Calculated properties

formula, symmetry, functional, remark, result
rhombohedral Sr2ScBiO6, R-3, N12, doubtful: it includes the strain energy of another functional's geometry, ΔEf -2.39 eV per atom
ScPdCuSn, F-43m, HSE12s+SOC, -, V/N 17.0 A^3/atom